First-principles data

Crystal & Space group & Case & Theory & Remark & Result \\
\hline
low-density amorphous structure of InGaZnO4 at 4.75 grams per cubic centimetre & - & O atom (bonded to 1 In, 1 Ga and 1 Zn; to 1 In and 2 Ga without the defect; 1.46 Å from the defect) at interstitial H (charge +1; as a hydroxyl; nearest metals Ga at 2.2 Å, Zn at 2.3 Å, Zn at 2.4 Å, In at 3.1 Å and Ga at 3.1 Å) & r²SCAN & such values missed their lab check; a learned potential made the glass; includes a lasting rearrangement of the glass; the sign means little, as η is near 1 & ¹⁷O C_Q 2.61 MHz; quadrupolar asymmetry 0.93 \\
W(NtBu)2(NMe2)2 adsorbed on hydroxylated bixbyite Y2O3(111), with 3.1 bridging OH per nm² & - & coverage 0.52 per nm², intact & r2SCAN+rVV10 & a bond of the surface opens & Bader charge on the adsorbate (net, positive for electron loss) -0.19 e; adsorption-induced vacuum level shift -0.10 eV \\
wurtzite AlN with Sr on 4.17% of the cation sites and Sn on 4.17% of the cation sites & - & stress-free, one quasi-random Al44Sr2Sn2N48 cell, uniform polarization reversal through the layered hexagonal structure & GGA-PBEsol & not checked against measurements & polarisation switching barrier 231.2 meV per formula unit; ΔE(reversed − initial), same dopant site occupancy 7.3 meV per formula unit; Ps along c (ΔP/2) 129.3 μC/cm2 \\
clean W(110) & - & reaction CH3O3S* + H2O → MeSO3H + OH* at a full inhibitor layer of methanesulfonic acid (bound by MeSO3H → CH3SO3* + ½ H2; 6.1 per nm²), surface cell area 1.48 nm² & optB88-vdW//r2SCAN+rVV10 & r2SCAN+rVV10 missed its lab check on layers' densities and losses; a higher saddle may lie on the way; a lower path may exist; the top comes before the co-reactant splits & energy of the transition state with respect to the separated reactants 0.59 eV \\
the reaction Ni(Cp)* → Ni* + (Cp)* on Ni(111) & - & - & rev-vdW-DF2 & this method puts whole depositions too far uphill & reaction energy with each species adsorbed separately 0.13 eV \\
polar orthorhombic (Pca21) ZrO2 with Ni on 6.25% of the cation sites and compensating vacancies on 3.12% of the O sites & - & stress-free, one quasi-random Zr30Ni2O62 cell, uniform polarization reversal with the polar and spacer layers swapping roles & r2SCAN+rVV10 & - & mean distance moved by the anions relative to the cations 0.469 angstrom; average effective charge carried by an anion during switching -1.99 e \\
CH3C(N)NC(a) → CH3CN(a) + CN(a), CoAl(110), Al/Co termination & - & - & rev-vdW-DF2 & - & N-C bond length in the transition state (breaking bond) 1.92 angstrom; rigid-slab imaginary frequency at the first-order saddle point, given as a positive number 364 cm-1; Bader charge on the adsorbate in the transition state (net) -1.70 e; ZPE correction to Ea,fwd -0.05 eV \\
Mo3Si & Pm-3n & free-standing 0.67 nm thick (100) film, 5-atomic-layer film, mixed Mo–Si termination at each surface & RPBE on rescaled r2SCAN geometries & - & density of states at the Fermi level 0.878 states/(eV atom) \\
free-standing (100)-oriented film of polar orthorhombic HfO2 (Pmn21, 5 cation layers thick) & - & orientation given in the axes of a 3.4 × 5.1 × 3.8 Å cell, both faces clean & one-shot HSE06 on r2SCAN+rVV10 orbitals and geometries & not checked against measurements; the k-mesh can miss a band edge & E_vac − E_CBM(bulk) averaged over both faces 0.88 eV \\
clean TiN(100) & - & (1-ethyl-1,4-cyclohexadiene)(ethylbenzene)ruthenium adsorbed on a full inhibitor layer of pyridine (bound by pyridine → C5H4N* + ½ H2; 4.5 per nm²), less one molecule per cell,, at a gas pressure of 10 Pa, in a 1.78 nm² simulation cell & transition-state theory on r2SCAN+rVV10 & not checked against measurements; its electronic state is in doubt; with estimated vibrations & log10(equilibrium coverage) of the molecularly adsorbed species at 250 °C, as a fraction of sites and with reactions neglected -9.8 \\
bare Pnma-NiSi(010) (shortest cell edge along b) & - & surface Si atom (bonded to 4 Ni and Si, and to S of the adsorbate; level with the adsorbate-free surface's top heavy atom; one of 2 alike) beside adsorbed atomic S, at a coverage of 0.89/nm² & RPBE ΔSCF on r2SCAN+rVV10 geometries & its lab check passed, but had no case like this; the thin slab distorts; the surface is metastable, as it has a lower form; a bond of the surface opens & Si 2p3/2 core-electron binding energy (CEBE) from EF on a scale anchored to one measured line 99.63 eV; Si 2p3/2 BE shift from the substrate signal -0.05 eV \\
AlHI2* → AlHI* + I* on Al/Ni-terminated NiAl(110) & - & - & RPBE//rev-vdW-DF2 & - & activation energy from the adsorbed reactant 0.10 eV; transition-state level on the energy profile, with the gas-phase reactant as zero -1.16 eV \\